{"compound": "AlTi3N5", "space_group": "P-1, No. 2", "method": "r²SCAN", "computed E_g^dir [eV]": 1.21}
{"compound": "PdHf2O5", "space_group": "P1, No. 1", "method": "r²SCAN", "computed E_g^dir [eV]": 0.31}
{"compound": "Bi2Te2O7", "space_group": "C2/m, No. 12", "method": "HSE", "computed E_g^dir [eV]": 4.17}
{"compound": "BP3N6", "space_group": "P1, No. 1", "method": "HSE", "computed E_g^dir [eV]": 5.45}
{"compound": "TiO2", "space_group": "C2/c, No. 15", "method": "HSE", "computed E_g^dir [eV]": 4.88, "experimental value": "TiO2 (anatase, I41/amd): smallest direct gap = 3.5 eV"}
{"compound": "Gd2SnO5", "space_group": "P2_1/c, No. 14", "method": "r2SCAN+rVV10", "computed E_g^dir [eV]": 3.96}
{"compound": "Sr3LaScN4", "space_group": "P-1", "method": "r2SCAN+rVV10", "computed E_g^dir [eV]": 1.58}
{"compound": "In2Hf2(Se2)(P2Se6)Se4", "space_group": "P-1", "method": "r2SCAN+rVV10", "computed E_g^dir [eV]": 0.78}
{"compound": "Fe3InO6", "space_group": "P-3m1, No. 164", "method": "HSE", "computed E_g^dir [eV]": 2.84}
{"compound": "SrY2BiSe6", "space_group": "P1", "method": "r²SCAN", "computed E_g^dir [eV]": 0.31}
{"compound": "NiGeRuO5", "space_group": "Pnma, No. 62", "method": "r2SCAN+U", "computed E_g^dir [eV]": 0.48}
{"compound": "KMnO4", "space_group": "Pnma, No. 62", "method": "r²SCAN", "computed E_g^dir [eV]": 2.28}